Calculated properties

formula, symmetry, case, functional, remark, substitutional energy [eV]
Cd3Zn5S5Se3, Pm, "P substituting for Se (next to 3 Cd and 1 Zn), 1 in 6", hybrid DFT (HSE06), doubtful: it includes the strain energy of another functional's geometry, 2.39
calcium digermanide, P-3m1, "Sr atom occupying a Ca lattice site (7-fold site), 1 in 12", hybrid DFT (HSE06), -, 0.01